Task: estimate the r2SCAN meta-GGA result for recoil-free γ-ray resonance absorption by osmium-189 in trigonal CuOsF<sub>6</sub> [No. 163].
Answer: Os isomer shift relative to a ¹⁸⁹Ir source 0.85 mm/s

Task: estimate the r2SCAN meta-GGA result for recoil-free γ-ray resonance absorption by osmium-189 in tetragonal LiPb<sub>2</sub>OsO<sub>6</sub> [No. 87].
Answer: Os isomer shift relative to a ¹⁸⁹Ir source -1.65 mm/s